First-principles data

At the r²SCAN+rVV10 level, a single Au adatom at an A step (with a square microfacet) of Ru(0001) (remark: this method missed its lab check on barriers; the program warned about an electronic state; the slab's magnetism may be an artefact) shows a hopping barrier along the step's foot of 0.421 eV.